Computed values

BaSm2ZnO5 (Pnma); PBE+D3; electronic dielectric constant: 4.67